DFT results

Calculations on substitutional platinum on the gallium site in gallium nitride (GaN) (μ_tot(q = +1) = 2 μB, μ_tot(q = 0) = 3 μB) with HISS + one-dimensional multiphonon theory with HSE06 coupling (remark: from an extrapolated curve; such values missed their lab check badly, and real capture can be far faster) yield a σ_p(T = 300 K) for direct multiphonon capture of a hole at a defect of charge 0 of 3.8e-18 cm².
Calculations on substitutional gold on the hafnium site in monoclinic hafnium oxide [P2₁/c] (μ_tot(q = 0) = 1 μB, μ_tot(q = -1) = 0 μB) with HSE06 + one-dimensional multiphonon theory (remark: one charge is never the lowest (negative U); the host also self-traps holes; from an extrapolated curve; such values missed their lab check badly, and real capture can be far faster) yield a σ_p(T = 300 K) for direct multiphonon capture of a hole at a defect of charge -1 of 1.2e-14 cm², a σ_p(T = 150 K) for direct multiphonon capture of a hole at a defect of charge -1 of 2.8e-14 cm², a σ_p(T = 450 K) for direct multiphonon capture of a hole at a defect of charge -1 of 7.1e-15 cm², a C_p (300 K, direct multiphonon capture, defect charge q = -1 before capture) of 8.1e-08 cm³/s and an E_a(σ_p) near 300 K, q = -1 before capture of -0.03 eV.
Calculations on B on C's site in 4H-SiC [P63mc] (on the quasi-cubic site of C, net spin 2 μB at charge +1 and 1 μB at charge 0) with HISS + one-dimensional multiphonon theory with HSE06 coupling (remark: the carrier changes its orbital on the way; such values missed their lab check badly, and real capture can be far faster) yield a σ_p(T = 300 K) for direct multiphonon capture of a hole at a defect of charge 0 of 1.2e-14 cm².
Calculations on substitutional chromium on the gallium site in IGZO (InGaZnO₄) [P2/m] (cation-ordered structure, total magnetic moment 2 μB for q = +1 and 3 μB for q = 0) with HISS + one-dimensional multiphonon theory with HSE06 coupling (remark: other routes probably dominate; depends on where the coupling is taken; such values missed their lab check badly, and real capture can be far faster) yield a direct multiphonon electron capture cross-section at 300 K, charge state +1 of 3.2e-17 cm².
With r²SCAN + one-dimensional multiphonon theory with HSE06 coupling, we obtain for interstitial N in β-Si3N4 [P63/m] (net spin 0 μB at charge -1 and 1 μB at charge -2, in a metastable form at charge -1) (remark: one charge is never the lowest (negative U); other routes probably dominate; such values missed their lab check badly, and real capture can be far faster) a σ_p(T = 300 K) for direct multiphonon capture of a hole at a defect of charge -2 of 2e-17 cm².
With r²SCAN + one-dimensional multiphonon theory with HSE06 coupling, we obtain for Cr on Si's site in diamond cubic Si [Fd-3m] (net spin 2 μB at charge 0 and 3 μB at charge -1) (remark: may be a broken-symmetry spin state; one charge would lose its carrier to a band; the carrier changes its orbital on the way; such values missed their lab check badly, and real capture can be far faster) a direct multiphonon electron capture cross-section at 300 K, charge state 0 of 1.2e-16 cm².
Calculations on a potassium interstitial in alpha-quartz silica (M_tot = 1 μ_B at q = 0, M_tot = 0 μ_B at q = -1, metastable state at q = -1) with HSE06 + one-dimensional multiphonon theory (remark: one charge is never the lowest (negative U); near or past the s-wave limit, so it only shows fast capture; such values missed their lab check badly, and real capture can be far faster) yield a direct multiphonon electron capture cross-section at 300 K, charge state 0 of 5.6e-15 cm², a direct multiphonon electron capture cross-section at 150 K, charge state 0 of 3e-15 cm², a direct multiphonon electron capture cross-section at 450 K, charge state 0 of 8.8e-15 cm², a direct multiphonon rate coefficient for electron capture at T = 300 K into the defect with initial charge q = 0 of 9.4e-08 cm³/s and an E_a of the electron capture cross section around 300 K, defect initially in charge state 0 of 0.03 eV.